| Compound | System | Theory | Remark | Average phonon-defect scattering rate at 1.5 THz due to force-constant changes only [ns⁻¹] | Average phonon-defect scattering rate at 2 THz due to force-constant changes only [ns⁻¹] | Average phonon-defect scattering rate at 3 THz due to force-constant changes only [ns⁻¹] | Average phonon-defect scattering rate at 4 THz due to force-constant changes only [ns⁻¹] | Average phonon-defect scattering rate at 6 THz due to force-constant changes only [ns⁻¹] | Average phonon-defect scattering rate at 8 THz due to force-constant changes only [ns⁻¹] |
|---|---|---|---|---|---|---|---|---|---|
| m-hafnium oxide | substitutional Co impurity at the Hf site, q = -2, S = 3/2, without phonon–carrier scattering, n$_{def}$ = 1×10²⁰ cm⁻³ | PBEsol (partly with r²SCAN force constants) + T-matrix and Boltzmann transport | the same calculation in r2SCAN missed its lab check on dopants that give free carriers; the defect's scattering is probably a little low; leaves out scattering by the defect's spin or reorientation; the host's anharmonic force constants fit less well than usual | 7.0 | 60 | 91 | 66 | 79 | 81 |